{"formula": "Zr5Ga2Sb", "sg": "Fmmm", "case": "Sn substituting for Sb, 1 in 4", "xc": "MACE-MPA-0 (machine-learned potential)", "substitution energy E_sub [eV]": 0.6}